cubic V2HfO7 (Pa-3, No. 205), Ge at the vanadium position (Ge_V), 1 in 8; PBEsol; computed largest energy gap near the Fermi level: 2.528 eV; computed ε(lowest unoccupied) − ε(highest occupied): 0.000 eV
PdPt3(0001) surface (P63/mmc, No. 194), 9.3 Å film; r2SCAN+D3(BJ)-ATM; work function: 5.6 eV